{"formula": "La5Mg4Al4", "sg": "I4/m", "xc": "r2SCAN", "nearest neighbours (Mg–Al) [Å]": 2.86, "nearest neighbours (La–Al) [Å]": 3.29}
{"formula": "Cu4 Mg1 Pd7", "sg": "P-1", "xc": "r2SCAN", "nearest neighbours (Pd–Cu) [Å]": 2.61, "nearest neighbours (Mg–Pd) [Å]": 2.67}
{"formula": "Br2 Hg1 Pb1", "sg": "R-3m", "xc": "r2SCAN+rVV10", "nearest neighbours (Pb–Br) [Å]": 3.03, "nearest neighbours (Hg–Br) [Å]": 3.76}
{"formula": "K1 Pb1 Sb1", "sg": "P63mc", "xc": "r2SCAN+rVV10", "nearest neighbours (Pb–Sb) [Å]": 2.99, "nearest neighbours (K–Sb) [Å]": 3.47}
{"formula": "Al1 Fe2 Mn1", "sg": "P4/mmm", "xc": "r2SCAN", "nearest neighbours (Fe–Al) [Å]": 2.59, "nearest neighbours (Mn–Mn) [Å]": 2.64}
{"formula": "SrTl2Po2", "sg": "R-3m", "xc": "r2SCAN+rVV10", "nearest neighbours (Tl–Po) [Å]": 3.29, "nearest neighbours (Sr–Po) [Å]": 3.42}
{"formula": "Co1 Ni1 Y2", "sg": "Amm2", "xc": "r2SCAN", "nearest neighbours (Co–Ni) [Å]": 2.39, "nearest neighbours (Y–Ni) [Å]": 2.85, "nearest neighbours (Y–Co) [Å]": 2.88}
{"formula": "In1 La1 Pt1", "sg": "P-62m", "xc": "r2SCAN", "nearest neighbours (Pt–In) [Å]": 2.82, "nearest neighbours (La–Pt) [Å]": 3.12}
{"formula": "Ce2Pt3ZnSi4", "sg": "P-4m2", "xc": "r2SCAN", "nearest neighbours (Pt–Si) [Å]": 2.43, "nearest neighbours (Zn–Si) [Å]": 2.51, "nearest neighbours (Ce–Si) [Å]": 3.22}
{"formula": "Sr2Co2CP2", "sg": "C2/m", "xc": "r2SCAN", "nearest neighbours (Co–C) [Å]": 1.74, "nearest neighbours (Co–P) [Å]": 2.25, "nearest neighbours (Sr–C) [Å]": 2.75}
{"formula": "LaNp2O6", "sg": "P-1", "xc": "r2SCAN+U", "nearest neighbours (Np–O) [Å]": 2.09, "nearest neighbours (La–O) [Å]": 2.42}
{"formula": "Ca1 In2 Pd5", "sg": "I4/mmm", "xc": "r2SCAN", "nearest neighbours (Pd–In) [Å]": 2.73, "nearest neighbours (Ca–Pd) [Å]": 2.94, "nearest neighbours (Pd–Pd) [Å]": 2.94}
{"formula": "Cr2 Ga1 Se8 V2", "sg": "Imm2", "xc": "r2SCAN", "nearest neighbours (Ga–Se) [Å]": 2.42, "nearest neighbours (V–Se) [Å]": 2.44, "nearest neighbours (Cr–Se) [Å]": 2.47}
{"formula": "Al3 Ge2 La3", "sg": "Cmcm", "xc": "r2SCAN", "nearest neighbours (Al–Al) [Å]": 2.48, "nearest neighbours (Al–Ge) [Å]": 2.51, "nearest neighbours (La–Al) [Å]": 3.13, "nearest neighbours (La–Ge) [Å]": 3.17}
{"formula": "C3H9Cl3N2Si", "sg": "P21/c", "xc": "r2SCAN+rVV10", "nearest neighbours (H–C) [Å]": 1.09, "nearest neighbours (N–N) [Å]": 1.43, "nearest neighbours (N–Si) [Å]": 1.67, "nearest neighbours (Si–Cl) [Å]": 2.04}
{"formula": "Ag1 Au1 Ba1 Mg1", "sg": "R3m", "xc": "r2SCAN", "nearest neighbours (Mg–Au) [Å]": 2.79, "nearest neighbours (Mg–Ag) [Å]": 2.82, "nearest neighbours (Ba–Ag) [Å]": 3.36}